| formula | space group | theory | result |
|---|---|---|---|
| NiSbTe | P3m1, #156 | r2SCAN+rVV10 | fraction of incident solar radiation absorbed by a flat surface 37 %; −Re(ε)/Im(ε) at a wavelength of 633 nm 0.17; reflectance at 633 nm 63 %; visible light transmittance of a film 10 nm thick 18 %; ΔR between polarizations at 633 nm 5 points; mean imaginary relative permittivity ε″ due to interband transitions in the 800–2500 nm range 26.1 |
| NiSiTh | I4_1md, #109 | DFT-r2SCAN | fraction of incident solar radiation absorbed by a flat surface 46 %; −Re(ε)/Im(ε) at a wavelength of 633 nm 0.00; reflectance at 633 nm 51 %; ΔR between polarizations at 633 nm 4 points; principal plasma energy ratio ħω_p,mid/ħω_p,max 1 |